| crystal | symmetry | system | expt. | method | remark | result |
|---|---|---|---|---|---|---|
| Co5AuSn2 | Amm2 | - | - | WC | - | density of states within about 0.2 eV of the Fermi level 1.327 states/eV per atom; spin polarisation near the Fermi level -58.02 %; largest spin moment on one atom 1.382 μB |
| Co6MoTa | P4/mmm, No. 123 | - | - | PBE | - | density of states within about 0.2 eV of the Fermi level 0.919 states/eV per atom |
| Fe3Mn | C2/m, No. 12 | - | - | PBEsol | - | density of states within about 0.2 eV of the Fermi level 1.597 states/eV per atom; mean Fermi velocity 2.937 10⁵ m/s |
| Ta2NbVSi2 | Amm2, No. 38 | at 6 GPa | - | LDA | - | density of states within about 0.2 eV of the Fermi level 0.520 states/eV per atom |
| GaMgB2C2 | Pmm2, No. 25 | on the lattice of MgAlB2C2 | - | PBEsol | - | density of states within about 0.2 eV of the Fermi level 0.176 states/eV per atom |
| ScGa2AlO6 | P4/mmm | at 6 GPa | - | rSCAN | - | density of states within about 0.2 eV of the Fermi level 0.510 states/eV per atom |
| GaAuNBr | R3m, No. 160 | - | - | rSCAN | - | density of states within about 0.2 eV of the Fermi level 0.317 states/eV per atom |
| yttrium monosilicide (YSi) | Pm-3m, No. 221 | - | - | LDA (VWN) | - | density of states within about 0.2 eV of the Fermi level 1.063 states/eV per atom; mean Fermi velocity 4.312 10⁵ m/s |
| NiFe3O4 | Pmmm, No. 47 | -1% biaxial strain in the (001) plane | - | PBEsol | doubtful | density of states within about 0.2 eV of the Fermi level 0.774 states/eV per atom; spin polarisation near the Fermi level -75.94 %; energy relative to the unstrained cell 1.076 meV/atom |
| VSbCl | P3m1, No. 156 | - | - | vdW-DF-cx | not the ground state; doubtful | density of states within about 0.2 eV of the Fermi level 0.511 states/eV per atom; spin polarisation near the Fermi level -23.29 % |
| Al2Ti5C3 MAX phase | - | - | - | PBE | - | density of states within about 0.2 eV of the Fermi level 0.333 states/eV per atom |
| ZrHfSiGe | Pm, No. 6 | +1% biaxial strain in the (001) plane | - | LAK | - | density of states within about 0.2 eV of the Fermi level 0.286 states/eV per atom |
| ReTaS4 | P-6m2, No. 187 | - | - | LDA | - | density of states within about 0.2 eV of the Fermi level 0.732 states/eV per atom |
| lanthanum hexaboride (LaB6) | Pm-3m, No. 221 | on the lattice of YB6 | - | revTPSS | - | density of states within about 0.2 eV of the Fermi level 0.118 states/eV per atom |
| In2PSb | R3m, No. 160 | -2.4% uniaxial strain along [1-100] | - | PBE | - | density of states within about 0.2 eV of the Fermi level 0.058 states/eV per atom; energy relative to the unstrained cell 3.347 meV/atom; uniaxial stress, positive in tension -1.429 GPa |
| cadmium oxide (CdO) | Fm-3m, No. 225 | - | - | MS2 | doubtful | density of states within about 0.2 eV of the Fermi level 0.041 states/eV per atom |
| In5N2Sb3 | R3m | - | - | PBE | - | density of states within about 0.2 eV of the Fermi level 0.225 states/eV per atom |
| SnSSe | R3m, No. 160 | on the lattice of WSSe | - | PBE | - | density of states within about 0.2 eV of the Fermi level 0.575 states/eV per atom; mean Fermi velocity 7.370 10⁵ m/s |
| Pt2CoSi6 | Immm, No. 71 | at 2.5 GPa | - | WC | - | density of states within about 0.2 eV of the Fermi level 0.169 states/eV per atom |
| Ni3Cu5 | Cm | - | - | PBEsol | doubtful | density of states within about 0.2 eV of the Fermi level 0.771 states/eV per atom |
| Pd4GeTi | P-6m2 | at 3 GPa | - | SCAN | - | density of states within about 0.2 eV of the Fermi level 0.663 states/eV per atom |
| anyuiite (Pb2Au) | - | - | melting point = 254 °C (incongruent (peritectic)) | PBEsol | - | density of states within about 0.2 eV of the Fermi level 0.391 states/eV per atom; melting point 596.6 K |
| Mo2WC3 | P-6m2, No. 187 | -1% uniaxial strain along [1-100] | - | r2SCAN | - | density of states within about 0.2 eV of the Fermi level 0.182 states/eV per atom; energy relative to the unstrained cell 1.953 meV/atom; uniaxial stress, positive in tension -6.005 GPa |
| Sn2Ti | I4/mcm, No. 140 | on the lattice of MnSn2 | - | PBEsol | - | density of states within about 0.2 eV of the Fermi level 0.823 states/eV per atom |
| D022 tantalum trialuminide | I4/mmm, No. 139 | - | - | PBEsol | - | density of states within about 0.2 eV of the Fermi level 0.157 states/eV per atom; mean Fermi velocity 3.432 10⁵ m/s |
| ScNi2 | Fd-3m | +0.5% biaxial strain in the (001) plane | - | PBEsol | - | density of states within about 0.2 eV of the Fermi level 0.719 states/eV per atom; energy relative to the unstrained cell 0.384 meV/atom; mean in-plane stress, positive in tension 1.012 GPa |
| CoCu | P63/mmc | - | - | r2SCAN | - | density of states within about 0.2 eV of the Fermi level 0.518 states/eV per atom; mean Fermi velocity 5.107 10⁵ m/s; spin polarisation near the Fermi level -46.59 %; largest spin moment on one atom 1.892 μB |
| NiRuCoSi6 | P3m1, No. 156 | - | - | revTPSS | - | density of states within about 0.2 eV of the Fermi level 0.342 states/eV per atom |
| Al3ZnEu2 | R-3m, No. 166 | - | - | WC | doubtful | density of states within about 0.2 eV of the Fermi level 0.581 states/eV per atom; spin polarisation near the Fermi level 26.99 % |
| Re2SeS3 | - | atomically thin sheet | - | LDA | - | density of states within about 0.2 eV of the Fermi level 0.237 states/eV per atom |
| β-strontium disilicide | I41/amd, No. 141 | +3% biaxial strain in the (110) plane, other dimensions held | - | PBE | - | density of states within about 0.2 eV of the Fermi level 0.338 states/eV per atom; energy relative to the unstrained cell 17.24 meV/atom; mean in-plane stress, positive in tension 3.742 GPa |
| AlTi4Si3 | Pm, No. 6 | -2.4% biaxial strain in the (010) plane, other dimensions held | - | r2SCAN | - | density of states within about 0.2 eV of the Fermi level 0.485 states/eV per atom; energy relative to the unstrained cell 20.05 meV/atom; mean in-plane stress, positive in tension -8.849 GPa |